freestanding (111)-oriented monoclinic ZrO2 (P21/c) thin film with a thickness of 3 cation layers, adsorbate-free
functional: r2SCAN+rVV10
remark: not checked against measurements
avg. bond length (cation layer no. 1 from the surface, top/bottom avg.): 2.114 Å
avg. bond length (cation layer no. 2 from the surface, top/bottom avg.): 2.137 Å

a free-standing (001) film of 6 cation layers cut from polar orthorhombic (Pca21) HfO2, polar axis c, at -3% biaxial strain, bare, faces named by its polarization as cut
functional: r2SCAN+rVV10
remark: not checked against measurements; the film left that phase as it relaxed, and what it became depends on the search
mean cation–anion bond length in cation layer 1 (numbered from the positively polarized face): 2.042 Å
mean cation–anion bond length in cation layer 2 (numbered from the positively polarized face): 2.106 Å
mean cation–anion bond length in cation layer 3 (numbered from the positively polarized face): 2.122 Å
mean cation–anion bond length in cation layer 4 (numbered from the positively polarized face): 2.118 Å
mean cation–anion bond length in cation layer 5 (numbered from the positively polarized face): 2.105 Å
mean cation–anion bond length in cation layer 6 (numbered from the positively polarized face): 2.040 Å

free-standing Hf0.5Zr0.5O2 slab (parent phase: polar orthorhombic Pca21, orientation: (010), cation layers: 6), [001] polar axis, layer-by-layer Hf/Zr ordering, adsorbate-free (1×2) cell
functional: r2SCAN+rVV10
remark: not checked against measurements; it may have no barrier to the lower form; only metastable
avg. bond length (cation layer no. 1 from the surface, top/bottom avg.): 2.080 Å
avg. bond length (cation layer no. 2 from the surface, top/bottom avg.): 2.137 Å
avg. bond length (cation layer no. 3 from the surface, top/bottom avg.): 2.144 Å